Computed values

tetragonal Ca$_8$AuBi$_5$ in I$\bar{4}$, neutral bismuth vacancy ($\mathrm{V_{Bi}}$) (site 1 of 2), 28-atom cell, from the pure elements by PBEsol (remark: doubtful) -> formation energy 2.55 eV
tetragonal Ba$_5$InSi$_2$ in I4/mcm by r²SCAN -> DOS within ~0.4 eV of E$_F$ 0.810 states/eV per atom
triclinic La$_3$Pt$_3$Ge (010) in P$\bar{1}$, 10.9 Å film by PBEsol -> DOS within ~0.2 eV of E$_F$ 0.797 states/eV per atom
tetragonal Ca$_2$Pt$_3$AgGe$_4$ in P$\bar{4}$m2, neutral platinum-on-germanium antisite defect ($\mathrm{Pt_{Ge}}$) (site 1 of 3), 30-atom cell by MGGAC -> DOS within ~0.4 eV of E$_F$ 0.450 states/eV per atom
Ti2GaN in P63/mmc, Co substituting for Ga, 1 in 8 by r²SCAN -> cell parameter a 2.991 Å, c-axis lattice parameter 13.17 Å, average distance from the dopant site to its 12 nearest neighbors 2.847 Å, change in average atomic volume -1.077 %
trigonal IrCo$_4$Ag$_3$ (11$\bar{2}$0) in P3m1, 6.7 Å film by BLYP -> magnetization M 0.94 μB per atom
orthorhombic PdPtCuAl in Fmmm by PBEsol -> v$_L$ (polycrystal) 4.976 km/s, transverse wave speed c$_T$ in a polycrystalline solid 2.467 km/s, Debye characteristic temperature from elastic data 346.2 K
tetragonal SrAuCuGe$_2$ (100) in I$\bar{4}$m2, 10.9 Å film by HSE06 -> calculated energy band gap 0.00 eV
Y$_2$Ni$_2$Sn, slab cut parallel to the (010) plane, about 11 Å thick by HSE06 -> DOS within ~0.2 eV of E$_F$ 0.476 states/eV per atom
orthorhombic InGaSb$_2$ (110) in Pmc2$_1$, 11.6 Å film by rev-vdW-DF2 -> CBM depth below vacuum 4.09 eV
tetragonal LaRhNP (100) in P4/nmm, 5.8 Å film by HSE06 -> calculated energy band gap 0.00 eV
half-Heusler ZrNiBi by WC -> DOS within ~0.4 eV of E$_F$ 0.682 states/eV per atom
monoclinic HgZn$_2$S$_3$ in Cm, antimony replacing sulfur ($\mathrm{Sb_{S}}$) (next to 2 Hg and 2 Zn), 1 in 15 by r²SCAN -> total spin moment m$_s$ of the cell 0.999 Bohr magnetons, highest spin moment of any atom 0.209 Bohr magnetons
tetragonal Cs$_2$PdH$_4$ in P4$_2$/mnm by r²SCAN -> cell parameter a 6.201 Å, c-axis lattice parameter 8.917 Å, density 3.645 g cm⁻³, ⟨d$_{NN}$⟩ 2.079 Å, mean interatomic distance between cesium and its 8 nearest neighbouring atoms 3.164 Å
orthorhombic Ba$_3$Ga$_2$Ge$_2$ (010) in Immm, 12.4 Å film by WC (remark: doubtful: it includes the strain energy of another functional's geometry) -> surface formation energy 0.99 J/m²
triclinic Pd$_3$Se$_4$ in P$\bar{1}$, sulfur replacing selenium ($\mathrm{S_{Se}}$) (5-fold site), 1 in 20 by HSE06 -> DOS within ~0.4 eV of E$_F$ 0.371 states/eV per atom
tetragonal Ba$_2$AgO$_4$ in I4/mmm by PBEsol -> bulk modulus 103 GPa
orthorhombic Rh$_2$Pt in Pnma by HSE03 -> DOS within ~0.4 eV of E$_F$ 1.219 states/eV per atom
orthorhombic SrPtNiGa$_2$ in Cmme, gold replacing nickel ($\mathrm{Au_{Ni}}$), 1 in 6 by PBEsol -> DOS within ~0.4 eV of E$_F$ 0.525 states/eV per atom
tetragonal MgTi$_2$Rh$_3$ in P4/mmm, neutral rhodium vacancy ($\mathrm{V_{Rh}}$) (next to 4 Mg, 6 Rh and 4 Ti), 24-atom cell by HSE03 -> DOS within ~0.4 eV of E$_F$ 0.537 states/eV per atom
rhombohedral Ni$_3$AuBi$_8$ (0001) in R$\bar{3}$, 11.2 Å film by WC (remark: doubtful: it includes the strain energy of another functional's geometry) -> surface formation energy 0.98 J/m²
tetragonal CaRhSi (101) in P4/nmm, 14.0 Å film by PBEsol -> surface formation energy 1.36 J/m²
rhombohedral Sr$_3$Sc$_4$O$_9$ in R3 by r²SCAN -> cell parameter a 5.671 Å, c-axis lattice parameter 23.61 Å
Sr4Ni4Sn2SiGe5 in Cm by r²SCAN -> mean interatomic distance between silicon and its 3 nearest neighbouring atoms 2.422 Å, mean interatomic distance between germanium and its 3 nearest neighbouring atoms 2.482 Å
monoclinic Ti$_2$Ru$_3$Ni$_2$Al$_3$ (110) in C2/m, 8.0 Å film by PBEsol -> DOS within ~0.2 eV of E$_F$ 0.541 states/eV per atom
hexagonal LaC$_8$ in P6/mmm by r²SCAN -> cell parameter a 4.990 Å, c-axis lattice parameter 4.713 Å, density 3.840 g cm⁻³, ⟨d$_{NN}$⟩ 1.580 Å, mean interatomic distance between carbon and its 3 nearest neighbouring atoms 1.440 Å
Zr3NbN4 in R-3m, (11-20) surface, 4.8 Å film by optB88-vdW (remark: doubtful: it includes the strain energy of another functional's geometry) -> surface formation energy 2.84 J/m²
Ge, substitutional magnesium atom ($\mathrm{Mg_{Ge}}$), 1 in 54 by PBEsol -> DOS within ~0.4 eV of E$_F$ 0.116 states/eV per atom
tetragonal MoRu$_3$Al$_2$ in P4/mmm by PBEsol -> DOS within ~0.2 eV of E$_F$ 0.654 states/eV per atom, modulus of rigidity (Hill average) 112.5 GPa, aggregate Young's modulus Y (VRH) 292.3 GPa, elastic stiffness coefficient c$_{11}$ 351.9 GPa, elastic stiffness coefficient c$_{12}$ 164.7 GPa, elastic stiffness coefficient c$_{13}$ 200.6 GPa
monoclinic Y$_6$AsSe$_5$ in C2/m, neutral interstitial oxygen ($\mathrm{O_{i}}$), 36-atom cell by HSE06 -> DOS within ~0.4 eV of E$_F$ 0.333 states/eV per atom
rhombohedral In$_4$AlAs$_3$Sb$_2$ in R3m, tellurium replacing antimony ($\mathrm{Te_{Sb}}$) (next to 4 In), 1 in 8 by PBEsol (remark: doubtful) -> DOS within ~0.4 eV of E$_F$ 0.130 states/eV per atom
tetragonal CaSiN$_2$ in I$\bar{4}$2d, antimony replacing silicon ($\mathrm{Sb_{Si}}$), 1 in 16 by HSE06 -> energy of substitution 6.57 eV